Calculated properties

protolytic elimination of CH4 from W(CH3)5Cl + HCl to form W(CH3)4Cl2 in the gas phase by ωB97M-V//ωB97X-D3(BJ) -> Eckart tunneling factor at the highest transition state (100 °C) 1.1, Eckart tunneling factor at the highest transition state (200 °C) 1.1, Eckart tunneling factor at the highest transition state (300 °C) 1, Eckart tunneling factor at the highest transition state (400 °C) 1
the gas-phase protolysis Mo(CH2CHCH2)4 + HI → Mo(CH2CHCH2)3I + CH3CHCH2 by ωB97M-V//ωB97X-D3(BJ) -> Eckart tunneling factor at the highest transition state (100 °C) 1.6, Eckart tunneling factor at the highest transition state (200 °C) 1.3, Eckart tunneling factor at the highest transition state (300 °C) 1.2, Eckart tunneling factor at the highest transition state (400 °C) 1.2
protolytic elimination of H2 from SiH2Cl2 + CH3C(O)OH to form SiHCl2OC(CH3)(O) in the gas phase by ωB97M-V//ωB97X-D3(BJ) -> Eckart tunneling factor at the highest transition state (100 °C) 1.8, Eckart tunneling factor at the highest transition state (200 °C) 1.4, Eckart tunneling factor at the highest transition state (300 °C) 1.3, Eckart tunneling factor at the highest transition state (400 °C) 1.2
gas-phase abstraction Ru(acac)2(CO)2 + OH → Ru(CH3C(O)CHC(CH2)O)(acac)(CO)2 + H2O, acac: acetylacetonate by ωB97M-V//ωB97X-D3(BJ) -> Eckart tunneling factor at the highest transition state (100 °C) 1, Eckart tunneling factor at the highest transition state (200 °C) 1, Eckart tunneling factor at the highest transition state (300 °C) 1, Eckart tunneling factor at the highest transition state (400 °C) 1
gas-phase protolysis Ti(CH3)2Cp2 + CH3OH → Ti(CH3O)(CH3)2Cp + CpH by ωB97M-V//ωB97X-D3(BJ) -> Eckart tunneling factor at the highest transition state (100 °C) 3, Eckart tunneling factor at the highest transition state (200 °C) 1.9, Eckart tunneling factor at the highest transition state (300 °C) 1.5, Eckart tunneling factor at the highest transition state (400 °C) 1.4
gas-phase ligand exchange MoOCl4 + Al(N(CH3)2)3 → MoO(N(CH3)2)Cl3 + Al(N(CH3)2)2Cl by ωB97M-V//ωB97X-D3(BJ) (ωB97X-V for some structures) -> Eckart tunneling factor at the highest transition state (100 °C) 1, Eckart tunneling factor at the highest transition state (200 °C) 1, Eckart tunneling factor at the highest transition state (300 °C) 1, Eckart tunneling factor at the highest transition state (400 °C) 1